Computed values

DFT-r2SCAN run on ZrNiAu (I4mm) finished: elongation of the equilibrium crystal habit = 1.2, degree of flatness of the equilibrium particle shape = 1, dominant facet family's share of the equilibrium crystal shape (ECS) area = 42 %, mean surface energy of the equilibrium morphology = 1.72 J/m^2, ΔE_f (5 nm particle) = -0.293 eV atom⁻¹, Wulff crystal sphericity = 0.92
DFT-r2SCAN run on lanthanum yttriate (Ibca), (0 1 1) surface plane finished: γ_surf = 1.1 J/m^2